Computed values

Calculations on KNaZn2F6 (Fm-3m) with PBE (remark: without LO-TO splitting) yield a highest zone-center phonon frequency of 519 cm-1.